DFT results

InGaZnO$_4$ in a low-density amorphous state at 5.24 g/cm³, O atom (bonded to 2 Ga and 1 Zn; 2.99 Å from the defect) at an O vacancy (charge +2; the missing O was bonded to 1 In, 1 Ga and 1 Zn; nearest metals Zn at 2.2 Å, Ga at 3.0 Å, Zn at 3.4 Å, In at 3.4 Å and Zn at 3.4 Å) by r2SCAN (remark: not checked against measurements; a learned potential made the glass; the structure isn't a minimum in HSE06; includes a lasting rearrangement of the glass; without the cell's charged background, about 0.2 eV higher per unit of positive charge; with the core hole its sign may differ) → initial-state chemical shift of the O 1s binding energy from its mean in the defect-free film 0.38 eV, initial-state O 1s core-level binding energy shift relative to the same atom in the defect-free structure -0.04 eV